PBEsol run on FeCoNi₂ (P4/mmm) finished: electronic density of states near the Fermi level (within about 0.4 eV) = 0.845 states/eV per atom, spin polarisation near the Fermi level = -43.66 %, largest local spin magnetic moment μ_spin = 2.724 μ_B